Computed values

1. monoclinic SrMnNiSi₂ in C2, #5: PBEsol+DMFT largest lasting moment of a d shell in the paramagnet 1.553 μB, largest instantaneous moment of a d shell 2.442 μB, mass enhancement of the quasiparticles 2.432
2. Nb3Co2PtSi3 in P3m1: SevenNet-l3i5 (machine-learned potential) volume 16.0 Å³ per atom
3. CsIBr6 in R-3: rSCAN formation energy -0.65 eV per atom
4. cubic Ta₃Ag in Pm3̄n, #223: DFT (PBEsol) volume 17.4 Å³ per atom
5. orthorhombic Hf₃Zr₂MnGaSb₂ in Amm2, #38, ferromagnetic (001) sheets with alternating magnetization: DFT (PBEsol) density of states within about 0.4 eV of the Fermi level 0.585 states/eV per atom, largest spin moment on one atom 3.604 μB, energy relative to the ferromagnetic start 1.54 meV per Mn atom
6. tetragonal CaMgPF in P4/nmm, #129: r²SCAN+rVV10 bulk modulus 63 GPa
7. rhombohedral KBiTi₂O₆ in R3, #146: MVS median energy of the optical transitions 6.523 eV
8. Sc4Ni3In in R-3m: DFT (PBEsol) bulk modulus 105 GPa